Simulation summary

LaC (space group I4/mmm) | GGA-PBEsol | resistivity ρ at 300 K: 15.2 μΩ-cm
SrLaN4 (space group C2) | GGA-PBEsol | resistivity ρ at 300 K: 19.1 μΩ-cm
LaPtCu4 (space group F-43m) | GGA-PBEsol | resistivity ρ at 300 K: 28.0 μΩ-cm
In2NiCu (space group P4/mmm), lattice parameters set to Mg2NiCu values | r²SCAN | resistivity ρ at 300 K: 5.9 μΩ-cm
CaLa2Zn (space group P4mm) | GGA-PBEsol | resistivity ρ at 300 K: 83.2 μΩ-cm
RuB (space group Immm) | r²SCAN | resistivity ρ at 300 K: 6.6 μΩ-cm
TiPd6In (space group P4/mmm) | r²SCAN | resistivity ρ at 300 K: 15.5 μΩ-cm
MgLaNi2Si2 (space group P-3m1) | GGA-PBEsol | resistivity ρ at 300 K: 40.2 μΩ-cm
Ni6AlAs (space group P4/mmm) | r²SCAN | resistivity ρ at 300 K: 38.7 μΩ-cm
LiPdAl2 (space group Fm-3m) | r²SCAN | resistivity ρ at 300 K: 5.8 μΩ-cm
Ca2ZnAl6 (space group C2/m) | GGA-PBEsol | resistivity ρ at 300 K: 18.4 μΩ-cm
CoNi3Si8 (space group Pm-3m), -2.25% [110] uniaxial strain, lateral dimensions fixed | r²SCAN | resistivity ρ at 300 K: 6.8 μΩ-cm